Simulation summary

Formula & System & Functional & Remark & Electronic energy of the second transition state relative to the separated reactants (C-O forms, Si-C breaks, O-O breaks and H transfer) [kJ/mol] \\
\hline
the aqueous oxidation of the Si-C bond of Si(OH)F2-CH3 (a cluster model of a low-k organosilicate) by H2O2 & 3 further explicit waters, etchant at 1 mol/L, multistep oxidation & ωB97M-V/SMD//B3LYP-D4 & this method missed its lab check; probably too high, as this functional overestimates saddles with a long O-O bond & 94.4 \\